| Formula | Space group | Theory | Hole mass (harmonic mean over directions) [m_e] |
|---|---|---|---|
| Cs2PbSe2O8 | R-3m | r2SCAN-L | 3.018 |